Computed values

Task: estimate the SevenNet-l3i5 (machine-learned potential) result for a neutral vacant Na site in CaIrO3-type sodium trifluorozincate (30-site supercell, all Δμ = 0 relative to the elemental phases).
Answer: formation energy 5.2 eV

Task: estimate the OFR2 result for a neutral interstitial F atom in Cd₂Pb₂S₃Te [P1, #1] (32-site supercell, all Δμ = 0 relative to the elemental phases) (remark: doubtful: it includes the strain energy of another functional's geometry).
Answer: formation energy -2.3 eV

Q: What does TM give for a neutral interstitial H atom in lithium hexafluorohafnate [P3̄1m, #162] (27-site supercell, all Δμ = 0 relative to the elemental phases) (remark: doubtful: it includes the strain energy of another functional's geometry)?
A: The formation energy is 4.1 eV.

Task: estimate the r²SCAN-L result for a neutral Pb-on-Se antisite (site 2 of 5) in Pb2Sn4Se5Te [P3m1] (36-atom cell, from the pure elements) (remark: doubtful: it includes the strain energy of another functional's geometry).
Answer: formation energy 2.5 eV